DFT results

We ran r2SCANh on alpha-ThSi2-type LaSi2 (space group I41/amd) and found that its volume is 21.9 Å³ per atom.